r2SCAN on HSE06 geometries run on Si, Ti_Si defect, charge -1, spin 1/2, about D2d symmetry, nucleus: Si with 3 Si at 2.33 to 2.34 Å and 1 Ti at 2.50 Å, 2.5 Å from the atom with the most spin, mean of 4 alike (remark: sensitive to the k-mesh) finished: integrated spin magnetization in the atom's Voronoi volume = 0.012 electrons